First-principles data

Rh$_2$RuZr$_3$ (P4/mmm), neutral Rh-on-Ru antisite defect ($\mathrm{Rh_{Ru}}$), simulation box of 24 atoms
functional: optB86b-vdW
density of states N(E) averaged over approximately E$_F$ ± 0.4 eV: 0.863 states/eV per atom